Simulation summary

r²SCAN run on Ba₃Au₂Si₄ in C2/m finished: ρ × λ (worst axis) = 59.3 ×10⁻¹⁶ Ω m²
r²SCAN run on Pd₂PtAl in I4/mcm finished: ρ × λ (worst axis) = 11.2 ×10⁻¹⁶ Ω m²
r²SCAN+U run on BaCu₄O₄ in P4/nbm finished: ρ × λ (worst axis) = 134 ×10⁻¹⁶ Ω m², spin polarization P of the electric current = -100 %
r²SCAN+rVV10 run on La3SbTe2 in Immm finished: ρ × λ (worst axis) = 19.7 ×10⁻¹⁶ Ω m²
r²SCAN run on Zr5Ga in Cmmm finished: ρ × λ (worst axis) = 16.0 ×10⁻¹⁶ Ω m²
r²SCAN run on Y₂Pt₄In₃Ge in P-4m2 finished: ρ × λ (worst axis) = 65.9 ×10⁻¹⁶ Ω m²
r²SCAN+rVV10 run on TaMo3Se2S6 in Pmm2 finished: ρ × λ (worst axis) = 172 ×10⁻¹⁶ Ω m²
r²SCAN run on Sc₃AsS in Pnma finished: ρ × λ (worst axis) = 65.1 ×10⁻¹⁶ Ω m²
r²SCAN run on HfNi₅P in P4/mmm finished: ρ × λ (worst axis) = 28.2 ×10⁻¹⁶ Ω m²
r²SCAN run on PdAg₂Al₆ in Immm finished: ρ × λ (worst axis) = 10.2 ×10⁻¹⁶ Ω m²
r²SCAN run on YRu₂Si₂ in I4/mmm finished: ρ × λ (worst axis) = 16.2 ×10⁻¹⁶ Ω m²
r²SCAN run on CePtAl₅ in P4/mmm finished: ρ × λ (worst axis) = 86.7 ×10⁻¹⁶ Ω m²
r²SCAN run on RhVO₄ in Cmmm finished: ρ × λ (worst axis) = 21.9 ×10⁻¹⁶ Ω m², spin polarization P of the electric current = 58 %
r²SCAN run on Zr4InC2Te in P-6m2 finished: ρ × λ (worst axis) = 84.1 ×10⁻¹⁶ Ω m²
r²SCAN+rVV10 run on TlFeUSe₃ in Cmcm finished: ρ × λ (worst axis) = 284 ×10⁻¹⁶ Ω m², spin polarization P of the electric current = -100 %
r²SCAN+rVV10 run on BaAgSe2 in P4/mmm finished: ρ × λ (worst axis) = 664 ×10⁻¹⁶ Ω m²